Simulation summary

Task: estimate the PBEsol result for monoclinic Fe₉CoPtPd [Pm] (+0.8% uniaxial deformation along [001]).
Answer: average volume per atom 12.0 Å3/atom

Q: What does PBEsol give for LaYSe3 [P3m1]?
A: The average volume per atom is 27.3 Å3/atom.